Computed values

formula	system	theory	ground-state q<sub>Bader</sub>(Cu) [e]	Bader atomic charge q(Cu) in the core-hole final state, hole charge counted [e]
uncovered (111) face of copper	surface Cu atom (bonded to 9 Cu, and to 2 C of the adsorbate; 0.1 Å above the adsorbate-free surface's top heavy atom) beside intact adsorbed hexafluoroacetylacetone (enol), surface concentration Γ = 1.14 nm⁻²	r²SCAN on r²SCAN+rVV10 geometries	0.11	0.60